Computed values

| Crystal | Space group | System | Functional | Remark | Result | experimental value |
|---|---|---|---|---|---|---|
| H-loss channel forming Mg(NiPr2)⁻ in DEA to gaseous MgH(NiPr2) | - | - | CCSD(T)//ωB97X-D3(BJ) | not checked against measurements | thermochemical reaction threshold ΔE(0 K) 1.98 eV | - |
| platinum | Fm-3m, no. 225 | (3 1 1) face, slab thickness 15.4 Å, stepped termination, in-plane cell 2.79 Å × 9.24 Å | r2SCAN | a lower, probably false magnetic state was set aside | vacuum work function 5.62 eV | Pt (fcc, Fm-3m): work function 5.32 eV |
| amorphous indium zinc oxide with an atomic In:Zn ratio of 1:1 | - | O atom (bonded to 1 In and 3 Zn; 3.20 Å from the defect) at an O vacancy with one H 3.4 Å away (charge -1; as H on metal; the missing O was bonded to 3 In and 1 Zn; the metals nearest to the vacant site are Zn at 1.6 Å, In at 1.9 Å, In at 1.9 Å, In at 2.8 Å and In at 3.4 Å) | HSE06 on r2SCAN geometries | such values missed their lab check; a learned potential made the glass; it may ionize in a larger cell; metals trap two of the electrons, and in HSE06 such forms are almost never as stable as charge +1 | C_Q(¹⁷O) 2.80 MHz | - |
| non-crystalline In–Ga–Zn oxide with [In]:[Ga]:[Zn] = 2:3:1 | - | O atom (bonded to 1 In, 1 Ga and 1 Zn at 1.81 to 2.13 Å), pristine structure from quench run 7 | r2SCAN with semicore states | such values missed their lab check; a learned potential made the glass | C_Q(¹⁷O) 5.43 MHz | - |
| amorphous gallium zinc oxide with an atomic Ga:Zn ratio of 5:1 | - | Ga atom (bonded to 4 O; 3.83 Å from the defect) at an O vacancy with one H 2.2 Å away (charge -1; as H on metal; the missing O was bonded to 2 Ga and 1 Zn; the metals nearest to the vacant site are Ga at 1.6 Å, Ga at 1.7 Å, Zn at 2.4 Å, Ga at 3.0 Å and Ga at 3.1 Å) | r2SCAN | such values missed their lab check; a learned potential made the glass; metals trap two of the electrons | C_Q(⁷¹Ga) 16.4 MHz; quadrupolar asymmetry 0.57 | - |
| pristine β-Si3N4(10-10) | - | N atom (bonded to 2 C and Hf, and to Si of the surface; one of 2 alike) of intact adsorbed Hf(NMe2)4, adsorbate coverage of 0.76 per nm² | HSE06 ΔSCF on r2SCAN+rVV10 geometries | its lab check passed, but had no case like this; at best metastable, as a reacted form is lower; a bond of the surface opens | EB(N 1s) (adsorbate-free surface E_vac = 0, calibrated to one experimental line) 406.15 eV; N 1s chemical shift referenced to the substrate's own N 1s line 2.57 eV | - |
| boron monophosphide | F-43m, no. 216 | under (111)[11-2] shear, all other stress components relaxed | PBEsol | - | true shear stress τ at γ = 42% 25.5 GPa; true shear stress τ at γ = 45.5% 26.1 GPa; true shear stress τ at γ = 49% 26.2 GPa; true shear stress τ at γ = 50.7% 26.0 GPa; true shear stress τ at γ = 52.5% 21.7 GPa | - |
| Al(CH3)2ClI* → Al(CH3)2I* + Cl* on θ-CuAl2(101) (Al/Cu-terminated) | - | - | RPBE//rev-vdW-DF2 | this method puts whole depositions too far uphill; an adsorbate has partly split | reaction energy E_rxn, non-interacting separate adsorbates -0.09 eV | - |
| cubic diamond (carbon) | - | N_i defect, charge -1, C2v symmetry, local vibrational mode: the highest of 2, mainly a stretch of C-N | r2SCAN | - | harmonic ¹⁴N → ¹⁵N isotope shift for the defect N atom -25.1 cm⁻¹; Δν_harm (¹²C→¹³C, one C at 1.27 Å from defect N) -41.3 cm⁻¹ | - |
| Se at the Σ5 symmetric tilt grain boundary with [001] tilt axis and (210) GB plane in bcc Mo | - | A = 0.89 nm² per solute | r2SCAN | not checked against measurements | free surface segregation energy E_seg (bulk Mo substitutional reference, most stable site on either fracture surface, exothermic negative) -4.85 eV | - |
| indium gallium zinc oxide | P2/m, no. 10 | Ir_Ga defect, Ga and Zn ordered in rows, charge 0, spin 1, about Cs symmetry, nucleus: Ga with 5 O at 1.91 to 2.04 Å, 3.12 Å from the atom with the most spin | DD-PBE0 on HSE06 geometries | the isotropic part lacks core polarization | isotropic hf interaction constant a of ⁶⁹Ga -14.4 MHz; ⁶⁹Ga anisotropic hyperfine parameter b (A∥ = a + 2b) 0.37 MHz | - |
| baddeleyite (zirconium(IV) oxide) | - | As_O defect, O site in a shell of 3 Zr, mean radius 2.09 Å, charge states +7 and +6 with net moments of 0 μB and 1 μB respectively | HSE06 | it has rearranged away from the named sites; one charge is never the lowest (negative U); an unsure charge correction; the carrier changes its orbital on the way; one vibration describes it poorly; from an extrapolated curve; such barriers missed their lab check, and real ones can be far lower | classical electron trapping barrier from configuration-coordinate potential energy curves, defect charge +7 before capture 0.13 eV | - |
| alpha-aluminum(III) oxide | - | Mg_Al–Hf_Al center, minimum-energy configuration at every charge state | HSE06 | not checked against measurements | (+/0) donor level above the valence band 0.38 eV; pressure coefficient of ε(+1/0) − EV -7 meV/GPa; d[EC − ε(+1/0)]/dP 58 meV/GPa | - |
| diamond cubic Si | Fd-3m | Te on Si's site next to a vacancy of Si, charge 0, spin 1, about C3v symmetry, nucleus: Te with 3 Si at 2.60 Å, part of the defect, 3.53 Å from the atom with the most spin | DD-PBE0 on HSE06 geometries | the ground state is unsure; the isotropic part lacks core polarization | isotropic hyperfine constant a_iso of tellurium-125 95.1 MHz; anisotropic ¹²⁵Te hyperfine constant b (A∥ = a + 2b) -3.59 MHz | - |
| clean In0.5Ga0.5As(110) with adsorbed SiF4 | - | 0.69 intact molecules per nm² | ωB97M-V//r2SCAN+rVV10 | the same calculation in r2SCAN+rVV10 missed its lab check; the alloy is an ordered stand-in | adsorption energy (negative if bound) -0.44 eV | - |
| ScBr3 + CH3CH(CH3)OH → Sc(CH3CH(CH3)O)Br2 + HBr (protonolysis, gas phase) | - | - | collision-limit rate theory on ωB97M-V//ωB97X-D3(BJ) | this method missed its lab check on rates; no saddle was found, and the real rate may be far lower; the pair may be trapped as a complex | decadic logarithm of an upper limit on the probability that a collision results in reaction at 100 °C in the high-pressure limit -1.0; decadic logarithm of an upper limit on the probability that a collision results in reaction at 200 °C in the high-pressure limit -1.0; decadic logarithm of an upper limit on the probability that a collision results in reaction at 300 °C in the high-pressure limit -1.0; decadic logarithm of an upper limit on the probability that a collision results in reaction at 400 °C in the high-pressure limit -0.9 | - |